Calculated properties

LAK on r2SCAN geometries run on InAlP2 (P-4m2) with Ge on 12.5% of the Al sites (1.4×10²¹ cm⁻³), ordered alloy, periodic array of neutral dopants, at the undoped r2SCAN lattice, no spin-orbit coupling (remark: not checked against measurements) finished: theoretical band centre of the majority-spin Ge s impurity band in the band gap above the VBM = 1.77 eV, theoretical lower edge of the majority-spin Ge s in-gap level relative to the valence band maximum = 1.54 eV, theoretical top of the majority-spin Ge s level in the gap above the valence band edge = 1.88 eV, occupancy of the majority-spin Ge s-like gap state = 99 %, fraction of the majority-spin Ge s in-gap state localized on Ge = 29 %
LAK on r2SCAN geometries run on hexagonal AlN (P63mc) with Ge substituting for 2.78% of the Al atoms (1.3×10²¹ cm⁻³), without spin-orbit coupling, periodic arrangement of neutral dopant atoms, undoped bulk r2SCAN cell dimensions (remark: not checked against measurements) finished: theoretical band centre of the majority-spin Ge s impurity band in the band gap above the VBM = 3.96 eV, theoretical lower edge of the majority-spin Ge s in-gap level relative to the valence band maximum = 3.79 eV, theoretical top of the majority-spin Ge s level in the gap above the valence band edge = 4.03 eV, occupancy of the majority-spin Ge s-like gap state = 100 %, fraction of the majority-spin Ge s in-gap state localized on Ge = 35 %